DFT results

## La5CoPb3 (P63/mcm)
r²SCAN results
average atomic basin volume of lanthanum from Bader analysis: 26.4 Å^3
average atomic basin volume of cobalt from Bader analysis: 24.9 Å^3
average atomic basin volume of lead from Bader analysis: 44.3 Å^3

## Li2TiSiO5 (P4/nmm)
r²SCAN results
average atomic basin volume of lithium from Bader analysis: 3.1 Å^3
average atomic basin volume of titanium from Bader analysis: 7.3 Å^3
average atomic basin volume of silicon from Bader analysis: 2.8 Å^3
average atomic basin volume of oxygen from Bader analysis: 14.9 Å^3

## double perovskite Ba2YbRuO6
r²SCAN results
average atomic basin volume of barium from Bader analysis: 22.1 Å^3
average atomic basin volume of ytterbium from Bader analysis: 11.5 Å^3
average atomic basin volume of ruthenium from Bader analysis: 9.6 Å^3
average atomic basin volume of oxygen from Bader analysis: 12.9 Å^3

## Fe2RuIr9 (P4/mmm)
r²SCAN results
average atomic basin volume of iron from Bader analysis: 9.1 Å^3
average atomic basin volume of ruthenium from Bader analysis: 12.2 Å^3
average atomic basin volume of iridium from Bader analysis: 15.1 Å^3

## TiFeRuIr (F-43m)
r²SCAN results
average atomic basin volume of titanium from Bader analysis: 8.6 Å^3
average atomic basin volume of iron from Bader analysis: 10.2 Å^3
average atomic basin volume of ruthenium from Bader analysis: 17.0 Å^3
average atomic basin volume of iridium from Bader analysis: 20.2 Å^3

## VFeNiPt (I-4m2)
r²SCAN results
average atomic basin volume of vanadium from Bader analysis: 9.5 Å^3
average atomic basin volume of iron from Bader analysis: 11.2 Å^3
average atomic basin volume of nickel from Bader analysis: 11.8 Å^3
average atomic basin volume of platinum from Bader analysis: 18.8 Å^3

## Ir4PdAl5 (P4/mmm)
r²SCAN results
average atomic basin volume of iridium from Bader analysis: 23.1 Å^3
average atomic basin volume of palladium from Bader analysis: 20.9 Å^3
average atomic basin volume of aluminum from Bader analysis: 4.6 Å^3

## C13H10O3S4 (P-1)
r2SCAN+rVV10 results
average atomic basin volume of carbon from Bader analysis: 9.4 Å^3
average atomic basin volume of hydrogen from Bader analysis: 6.5 Å^3
average atomic basin volume of oxygen from Bader analysis: 17.7 Å^3
average atomic basin volume of sulfur from Bader analysis: 24.5 Å^3

## La2AgIrO6 (R-3)
r²SCAN results
average atomic basin volume of silver from Bader analysis: 16.0 Å^3
average atomic basin volume of lanthanum from Bader analysis: 18.6 Å^3
average atomic basin volume of iridium from Bader analysis: 11.1 Å^3
average atomic basin volume of oxygen from Bader analysis: 12.3 Å^3

## Sr6Ir5O15 (R32)
r²SCAN results
average atomic basin volume of strontium from Bader analysis: 16.5 Å^3
average atomic basin volume of iridium from Bader analysis: 13.2 Å^3
average atomic basin volume of oxygen from Bader analysis: 12.8 Å^3

## Cs2VPoSe2 (C2/m)
r2SCAN+rVV10 results
average atomic basin volume of cesium from Bader analysis: 40.5 Å^3
average atomic basin volume of vanadium from Bader analysis: 12.2 Å^3
average atomic basin volume of polonium from Bader analysis: 58.6 Å^3
average atomic basin volume of selenium from Bader analysis: 42.1 Å^3

## Ti2AuSn (I4/mmm)
r²SCAN results
average atomic basin volume of titanium from Bader analysis: 12.1 Å^3
average atomic basin volume of gold from Bader analysis: 25.1 Å^3
average atomic basin volume of tin from Bader analysis: 22.6 Å^3